## clean (110) facet of W, reaction Hf(OtBu)4 → C16H35HfO4* + H* (by C-H scission; Hf(OtBu)4 = tetrakis(tert-butoxo)hafnium) at a full inhibitor layer of butanethiol (bound by BuSH → C4H9S* + ½ H2; 6.1 per nm²), 1.48 nm² supercell
rev-vdW-DF2//r²SCAN+rVV10 results
remark: not checked against measurements; from a constrained structure, not a true saddle
apparent activation energy relative to the separated reactants: 6.36 eV
activation energy E<sub>a</sub> referenced to the adsorbed state: 6.91 eV
inhibitor-induced shift in transition-state energy (inhibited minus uninhibited surface, each at its best site): 8.59 eV

## TiN (100), bare, reaction AlHMe2 → C2H6Al* + H* (by C-H scission, on the surface's metal atoms; AlHMe2 = hydridodimethylaluminium) at a full inhibitor layer of aniline (bound by aniline → C6H6N* + ½ H2; 4.5 per nm²), less one molecule per cell,, 1.78 nm² supercell
optB88-vdW//r²SCAN+rVV10 results
remark: not checked against measurements
apparent activation energy relative to the separated reactants: 0.49 eV
activation energy E<sub>a</sub> referenced to the adsorbed state: 2.32 eV
inhibitor-induced shift in transition-state energy (inhibited minus uninhibited surface, each at its best site): 0.96 eV
ΔE<sub>rxn</sub> (separated reactants → adsorbed products): -0.65 eV

## clean (0001) facet of Ru, reaction Co(CO)3(NO) → Co(CO)2(NO)* + CO* at a full inhibitor layer of (dimethylamino)trimethylsilane (bound by SiMe3(NMe2) → SiC5H14N* + ½ H2; 1.9 per nm²), 1.57 nm² supercell
rev-vdW-DF2//r²SCAN+rVV10 results
remark: not checked against measurements; the inhibitors move aside, over an unknown barrier; the top may be a constrained point on the way into the layer
apparent activation energy relative to the separated reactants: 0.33 eV
inhibitor-induced shift in transition-state energy (inhibited minus uninhibited surface, each at its best site): 3.69 eV

## a-HfO<sub>2</sub> slab with 6.7 surface OH per nm², reaction Hf(NMe2)4 → HfC8H24N4(H)* (in which the surface's O-H bond parts, with what it took from the surface in brackets; Hf(NMe2)4 = tetrakis(dimethylamido)hafnium) at a full inhibitor layer of FC6H4NH2 (bound by FC6H4NH2 + OH* → C6H5NF* + H2O; 3.3 per nm²), 1.19 nm² supercell
rev-vdW-DF2//r²SCAN+rVV10 results
remark: not checked against measurements; one patch of a glass that a learned potential made
apparent activation energy relative to the separated reactants: -0.17 eV
activation energy E<sub>a</sub> referenced to the adsorbed state: 0.57 eV
ΔE<sub>rxn</sub> (separated reactants → adsorbed products): -0.71 eV

## amorphous SiO2 with 4.1 OH per nm², reaction O-H* + Ru(EtCp)2 → O-Ru(EtCp)* + EtCpH (Ru(EtCp)2 = bis(ethylcyclopentadienyl)ruthenium) at a full inhibitor layer of (dimethylamino)dimethyl(octyl)silane (bound by SiMe2(nOct)(NMe2) + H* → SiC10H23* + C2H7N; 2.8 per nm²), 1.45 nm² cell
optB88-vdW//r²SCAN+rVV10 results
remark: not checked against measurements; from a constrained structure, not a true saddle; one patch of a glass that a learned potential made; the slab has a lower form
apparent activation energy relative to the separated reactants: 6.41 eV
activation energy E<sub>a</sub> referenced to the adsorbed state: 7.85 eV

## clean (111) facet of Cu, reaction CoCp(CO)2 → Co(C5H5)(CO)* + CO* (CoCp(CO)2 = dicarbonyl(cyclopentadienyl)cobalt) at a full inhibitor layer of butanethiol (bound by BuSH → C4H9S* + ½ H2; 6.1 per nm²), 1.48 nm² supercell
rev-vdW-DF2//r²SCAN+rVV10 results
remark: not checked against measurements; the inhibitors move aside, over an unknown barrier; the top may be a constrained point on the way into the layer
apparent activation energy relative to the separated reactants: 5.23 eV
inhibitor-induced shift in transition-state energy (inhibited minus uninhibited surface, each at its best site): 5.83 eV